We ran DFT (LDA) on CdCsBrCl2 in P4/mmm, #123 and found that its calculated band-gap energy is 1.04 eV.

We ran DFT-HSE06 on Al6FeGe2 in P-62m, #189 and found that its calculated band-gap energy is 0.00 eV.

When the (100) surface of Pb4SnS3Se2 in Imm2 (8.4 Å film) is calculated with HISS+SOC, the calculated band-gap energy is 1.38 eV.

When a (010) slab of PtSr2Ba3 in Immm, #71 (12.3 Å thick layer) is calculated with DFT-HSE06, the calculated band-gap energy is 0.00 eV.

When the (100) surface of MgCd4S5 in I-4m2 (8.2 Å film) is calculated with DFT-PBEsol, the calculated band-gap energy is 1.87 eV.

When a sheet of Sn2PtS5Se in Cm (1 layer) is calculated with vdW-DF-C09, the calculated band-gap energy is 1.44 eV.

We ran HSEsol on GaAlSe3 in C2/m and found that its calculated band-gap energy is 2.13 eV.

We ran r2SCAN-L on GaAlAg4 in P321, #150 and found that its calculated band-gap energy is 0.00 eV.

We ran PBEsol+DMFT on GaCu2LiS4 in Fmm2, #42 and found that its calculated band-gap energy is 0.00 eV.

When CuPtZr4 in P4/mmm, #123 is calculated with DFT-PBEsol, the calculated band-gap energy is 0.00 eV.

When HgCu2GeTe2S2 in Pmn21, #31 is calculated with DFT-PBEsol, the calculated band-gap energy is 0.00 eV.

We ran DFT-PBEsol on Hg2MgSTe2 in P1, #1 (remark: doubtful: the gap is so narrow that the bands may be crossed or inverted) and found that its calculated band-gap energy is 0.05 eV.